DFT results

Compound & Case & Method & Remark & Result \\
\hline
gaseous SiH3(SiMe3) & name: (trimethylsilyl)silane & r²SCAN-D4//ωB97X-D3(BJ) & - & adiabatic ionisation energy 8.34 eV \\
gaseous Al(OH)2 & name: dihydroxoaluminium & ωB97M-V//ωB97X-D3(BJ) & not checked against measurements; a structure keeps a stray imaginary mode & adiabatic ionisation energy 7.15 eV \\
gaseous ZnEtF & name: ethylfluorozinc & PBE0-D3(BJ)//ωB97X-D3(BJ) & not checked against measurements & adiabatic ionisation energy 9.69 eV \\
gaseous WF6 & name: tungsten hexafluoride & CCSD(T)//ωB97X-D3(BJ) & not checked against measurements & adiabatic ionisation energy 13.86 eV; vertical electron affinity (VEA) 2.59 eV; adiabatic EA 3.16 eV; anion vertical detachment energy 3.65 eV \\
gaseous TaF4(PMe3) & name: tetrafluoro(trimethylphosphine)tantalum & ωB97M-V//ωB97X-D3(BJ) & not checked against measurements & adiabatic ionisation energy 6.09 eV \\
gaseous BFI & name: fluoroiodoboron & PBE0-D3(BJ)//ωB97X-D3(BJ) & - & adiabatic ionisation energy 7.52 eV \\
gaseous CF3 & name: trifluoromethyl radical & r²SCAN-D4//ωB97X-D3(BJ) & - & adiabatic ionisation energy 9.12 eV \\
gaseous Mo(NMe2)4 & name: tetrakis(dimethylamido)molybdenum & ωB97M-V//ωB97X-D3(BJ) & not checked against measurements & adiabatic ionisation energy 5.36 eV \\